DFT results

Ag4SiO4 (101) (space group P4_2/n) / DFT-r2SCAN / surface energy σ: 0.6 J m⁻²
MgHg2Te3 (space group Cc), (010) surface / r2SCAN+rVV10 / surface energy σ: 0.3 J m⁻²
LuMn6Sn6 (10-13) (space group P6/mmm) / DFT-r2SCAN (remark: perhaps lowered by a distortion) / surface energy σ: 1.0 J m⁻²
ZnSnF4 (001) (space group P-1) / DFT-r2SCAN / surface energy σ: 0.2 J m⁻²
BaCaZnP2 (130) (space group Cmc2_1) / r2SCAN+rVV10 / surface energy σ: 0.9 J m⁻²
HfMoSi (102) (space group Pnma) / r2SCAN+rVV10 / surface energy σ: 3.0 J m⁻²
KB6 (211) (space group Pm-3m) / DFT-r2SCAN / surface energy σ: 1.6 J m⁻²
WRh (001) (space group Pmma) / DFT-r2SCAN / surface energy σ: 2.4 J m⁻²
YPdAu2 (space group Pmmn), (001) surface / DFT-r2SCAN / surface energy σ: 1.0 J m⁻²
Er2NiSn6 (041) (space group Cmmm), spin-restricted / DFT-r2SCAN / surface energy σ: 0.9 J m⁻²
CsCl-type CdO (100) / DFT-r2SCAN (remark: perhaps lowered by a distortion) / surface energy σ: 0.8 J m⁻² [lab value: CdO (Fm-3m): mean surface energy 0.5 J/m² (rough surface enthalpy from heat of dissolution of powder, heat of solution calorimetry)]
SrPtGe (201) (space group P2_13) / r2SCAN+rVV10 / surface energy σ: 1.1 J m⁻²
mu-Ta6Ni7 (10-11) / r2SCAN+rVV10 / surface energy σ: 3.1 J m⁻²
NdZnSbO (102) (space group P4/nmm) / DFT-r2SCAN / surface energy σ: 0.6 J m⁻²
Gd2Ru3Al (space group P63/mmc), (0001) surface / DFT-r2SCAN / surface energy σ: 1.6 J m⁻²
AgZn2InTe4 (102) (space group I-4) / r2SCAN+rVV10 (remark: may be polar) / surface energy σ: 0.5 J m⁻²